Simulation summary

With r²SCAN, we obtain for a nearest-neighbor N_O–Hᵢ pair in anatase TiO₂ (charge 0) (remark: such values missed their lab check, which had only other elements) an initial-state Ti 2p core-level binding-energy shift relative to the perfect crystal, averaged over 2 atoms 2.1 Å from the defect center of -0.26 eV, an initial-state Ti 2p core-level shift ΔEB with respect to the perfect crystal for the atom at 2.2 Å from the defect centre of -0.13 eV and an initial-state Ti 2p core-level shift ΔEB with respect to the perfect crystal for the atom at 3.5 Å from the defect centre of -0.02 eV.